Calculated properties

When monoclinic Cd3Sb2S4Br4 [C2/m] is calculated with r2SCAN+D4, the effective mass of electrons is 0.52 m_e.